LiNi₃Sn₂ (space group P6/mmm, #191) by r²SCAN => r2SCAN resistivity of a square wire of width 8 nm at 300 K 11.5 uOhm cm
NbTc (space group Pm3̄m, #221) by r²SCAN => r2SCAN resistivity of a square wire of width 8 nm at 300 K 18.8 uOhm cm
CaPdGa2 (space group Cmcm) by r²SCAN => r2SCAN resistivity of a square wire of width 8 nm at 300 K 31.6 uOhm cm
MgIrSb (space group F-43m) by r²SCAN => r2SCAN resistivity of a square wire of width 8 nm at 300 K 27.8 uOhm cm
Nb₂TcOs (space group Fm3̄m, #225) by r²SCAN => r2SCAN resistivity of a square wire of width 8 nm at 300 K 40.0 uOhm cm
LiCa4Rh3H12 (space group Im-3m) by r²SCAN => r2SCAN resistivity of a square wire of width 8 nm at 300 K 13.6 uOhm cm